Within r2SCAN, ordered Mg0.75Cd0.25O (Pm-3m) (remark: doubtful: it includes the strain energy of another functional's geometry) is found to have an energy of mixing from MgO and CdO in the Fm-3m structure of 152.1 meV/atom.
Within MACE-MPA-0 (machine-learned potential), MgCd3O4 (Pm-3m) (remark: doubtful: the cell and its end members may not have kept one structure) is found to have an energy of mixing from MgO and CdO in the Fm-3m structure of 85.46 meV/atom.